Simulation summary

AgLiS [Cmme] | r2SCAN+D3(BJ)-ATM | volume per atom 18.6 Å3/atom
Al2Ga5P3Sb4 [R3m], at 3 GPa | r2SCAN | calculated bandgap 0.00 eV
rock-salt ScS [Fm-3m], +1.2% uniaxial strain along [110] | r2SCAN | mass per unit volume 3.603 g/cm³ | average nearest-neighbor distance 2.603 Å | minimum distance from S to its nearest neighbors 2.603 Å | distance from sulfur to the furthest atom in its first coordination sphere 2.612 Å | mean lateral strain ε_lat -0.355 %; vs observed: unstrained ScS (Fm-3m): density = 3.66 g/cm³ (x-ray)
B2Al4AsSb5 [P3m1] | vdW-DF3-opt1 | lowest zone-center optical phonon frequency (negative if imaginary) 32.65 cm⁻¹
PtTa [Cmcm], -1.5% biaxial strain in the (010) plane | BEEF-vdW | average DOS within approximately ±0.2 eV of the Fermi level 1.007 states/eV per atom | average Fermi velocity 3.650 10⁵ m/s | energy difference ΔE with respect to the unstrained lattice 8.187 meV/atom | average in-plane stress (σ_xx + σ_yy)/2 (tensile > 0) -5.079 GPa
Cd5MgTe6 [C222], +4.5% shear strain between [010] and [001] | PBEsol (remark: without LO-TO splitting) | ω_max(Γ) 247 cm⁻¹
cubic perovskite MgRbCl3, +1% biaxial strain in the (110) plane | r2SCAN | energy difference ΔE with respect to the unstrained lattice 1.123 meV/atom | average in-plane stress (σ_xx + σ_yy)/2 (tensile > 0) 0.704 GPa
GaTa3 [Pm-3n] | MACE-MPA-0 (machine-learned potential) (remark: without LO-TO splitting) | ω_max(Γ) 90 cm⁻¹
AuCs2As [Cmcm] | LDA (remark: doubtful: it relaxed to a cell whose proportions differ from the given one's by over 8%) | volume per atom 31.9 Å3/atom
nine-layer rhombohedral RuBaO3, +1.8% shear strain between [1-100] and [11-20] | PBEsol | average DOS within approximately ±0.4 eV of the Fermi level 0.589 states/eV per atom | energy difference ΔE with respect to the unstrained lattice 0.724 meV/atom | shearing stress (τ) 0.944 GPa
Co2TiGe [Fm-3m], on the lattice of TiCo2Si | HSE06 | lowest zone-center optical phonon frequency (negative if imaginary) 238.1 cm⁻¹
zinc-blende AlAs, +2% biaxial strain in the (111) plane | PBEsol | energy difference ΔE with respect to the unstrained lattice 8.599 meV/atom | average in-plane stress (σ_xx + σ_yy)/2 (tensile > 0) 2.966 GPa
Ti2Mo3WC3 [P3m1] | LDA | formation enthalpy -0.40 eV atom⁻¹
GaInCu2Se3S [P1] | HISS | CBM effective mass 0.15 m_0
CuGePS [R3m], +2.25% shear strain between [1-100] and [11-20] | MGGAC (remark: doubtful: the gap is so narrow that the bands may be crossed or inverted) | calculated smallest direct gap 0.584 eV
TlNaRb2I4 [P2/m] | LDA | volume per atom 39.7 Å3/atom